- Ag<sub>3</sub>PdBa<sub>4</sub> (No. 25): r2SCAN Ba 5d PDOS at E<sub>F</sub> (states/eV/Ba atom) 0.92, Pd 4d PDOS at E<sub>F</sub> (states/eV/Pd atom) 0.11, Ag 4d PDOS at E<sub>F</sub> (states/eV/Ag atom) 0.026
- Rb6MnS4 (P63mc): r2SCAN+rVV10 mean atomic volume 32.3 Å^3/atom
- ZrCaLi<sub>2</sub>F<sub>8</sub> (No. 82): r2SCAN convex hull distance ΔE<sub>hull</sub> 0.0 meV/atom, cohesive energy E<sub>c</sub> 5.34 eV atom⁻¹, theoretical density 3.61 g cm⁻³
- Al<sub>3</sub>MgSc<sub>6</sub> (No. 11): r2SCAN shortest Sc–Al distance 2.91 Å, shortest Sc–Mg distance 2.97 Å, closest Sc–Sc contact distance 3.00 Å
- PtRh<sub>4</sub>Sr<sub>2</sub>B<sub>4</sub> (No. 69): r2SCAN real part of the dielectric function at 633 nm -2.9, imaginary relative permittivity (2nk) at 633 nm 18
- Ru<sub>3</sub>WV<sub>4</sub> (No. 47): r2SCAN ħω_p (intraband, unscreened) 4.69 eV, smallest principal value of unscreened ħω_p 4.07 eV, lowest volume plasmon energy E<sub>p</sub> 11.46 eV, α<sub>s</sub> (opaque sample) 36 %, fraction of daylight transmitted by a 10-nm-thick film 11 %, spectral width of the hyperbolic regime 0.00 eV
- NbCoLaBaO<sub>6</sub> (No. 1): r2SCAN+U shifted to the HSE06 gap refractive index in the long-wavelength limit 2.19, ion-clamped dielectric constant 4.78, index of refraction at 589 nm 2.25, zero-frequency electronic birefringence Δn(0) 0.030, double refraction for 589 nm light 0.032, V-number 25
- C<sub>10</sub>H<sub>16</sub>O<sub>2</sub> (No. 9): r2SCAN+rVV10 effective hole mass parallel to b 9.2 m_0, hole mass 3° off the bc-plane normal 11 m_0, hole effective mass at 3° from the c axis 38 m_0